When a pair of neutral Sb and Pb atoms in vacuum (screened-to-unscreened ratio of the internuclear potential, for the lowest state found) is calculated with scalar-relativistic r2SCAN (remark: not checked against measurements), the screening function χ at an internuclear separation of 0.9 Å is 0.00862, the screening function χ at an internuclear separation of 1 Å is 0.00608 and the screening function χ at an internuclear separation of 1.1 Å is 0.00427.

When a surface Ru atom (bonded to O and 9 Ru, and to 2 C of the adsorbate; 0.9 Å below the adsorbate-free surface's top heavy atom) beside reacted RuCpEt(CO)2 (split into C7H5O2Ru (on Ru) and C2H5 (on Ru)) on Ru(0001) slab with an ordered (2×2) overlayer of O adatoms in threefold hcp positions (¼ monolayer) (at a coverage of 0.99/nm²) is calculated with RPBE ΔSCF on r2SCAN+rVV10 geometries (remark: its lab check passed, but had no case like this; other products may be lower), the Ru 3d5/2 core-level binding energy (CLBE, Fermi-level reference, aligned to one measured peak) is 280.28 eV and the Ru 3d5/2 relative binding energy (substrate line set to zero) is 0.28 eV.

When the vapor-phase ligand metathesis of IrCl3 with BH3 giving IrHCl2 and BH2Cl is calculated with ωB97X-D3(BJ), the 298 K reaction entropy at 1 bar is 13.2 J/(mol K) and the reaction zero-point energy change ΔE_ZPE is 1.6 kJ/mol.

When polar o-Hf0.5Zr0.5O2 with 3.12% of the cations replaced by Ba and 1.56% of the O sites left vacant as compensation (ε_biax = -1%, (001) film, one Zr16Hf15BaO63 SQS, monodomain, axes: 1 long, 3 along P (P = 0 in fluorite)) is calculated with r2SCAN (remark: not checked against measurements), the elastic constant C44 is 90 GPa, the elastic constant C55 is 88 GPa and the elastic constant C66 is 124 GPa.

When an In atom (neighbours O at 2.05, 2.05, 2.11, 2.28 and 2.31 Å; nearest metal Zn at 3.06 Å; 2.58 Å from the defect) at an O vacancy (charge +2; the missing O was bonded to 2 In and 1 Zn; nearest metals In at 2.1 Å, Zn at 2.2 Å, In at 2.6 Å, In at 3.3 Å and In at 3.4 Å) in amorphous In-Ga-Zn-O (In:Ga:Zn = 10:1:1) is calculated with LAK on r2SCAN geometries (remark: such values missed their lab check, which had only other elements; a learned potential made the glass), the indium-115 quadrupolar coupling C_Q is 417 MHz and the EFG asymmetry parameter η is 0.80.

We ran PBE0-D3(BJ)//ωB97X-D3(BJ) on the gas-phase dissociative electron attachment e⁻ + RuF4 → RuF3⁻ + F (remark: not checked against measurements) and found that its thermochemical threshold at 0 K is 0.67 eV.

We ran HSE06-D3(BJ) on r2SCAN+rVV10 geometries on single-layer InSe stacked on polar single-layer Ga2Te3 with the α-In2Se3 structure (cells: 1×1 on 1×1, strained to fit: polar layer, polar-layer dipole: from away (initial) to toward InSe (final)) (remark: not checked against measurements) and found that its area-normalised change in total energy is 1.21 meV/Å² and its change in electrostatic potential difference (top vacuum minus bottom vacuum) is 1.855 V.

We ran rev-vdW-DF2 on transfer of one H atom from adsorbed cyclo[C(CHC)CHCHCHCH] to the surface, giving cyclo[C(CHC)CCHCHCH]*, on the aluminum-terminated (100) facet of RuAl (remark: not checked against measurements) and found that its ΔE_r (each adsorbed species calculated separately) is 0.42 eV.